Computed values

DFT (r2SCAN) run on CaLa4N4 (I4/m) finished: formation enthalpy = -1.33 eV/atom
r²SCAN+rVV10 run on Ba2Si5N8 (Pmn21) finished: formation enthalpy = -1.44 eV/atom
r²SCAN+rVV10 run on Sc5GaTe4 (I4/m) finished: formation enthalpy = -1.21 eV/atom
DFT (r2SCAN) run on Al35SbAs36 (P-3m1) finished: formation enthalpy = -0.29 eV/atom
DFT (r2SCAN) run on Sc2RhIn (P4/mmm) finished: formation enthalpy = -0.79 eV/atom
DFT (PBEsol) run on Sc4TlAl (P-6m2) finished: formation enthalpy = -0.35 eV/atom
r²SCAN+U run on Na2CoGeO4 (Pmn2_1) finished: formation enthalpy = -1.81 eV/atom
hybrid DFT (HSE06) run on sinhalite (MgAlBO4) finished: formation enthalpy = -2.90 eV/atom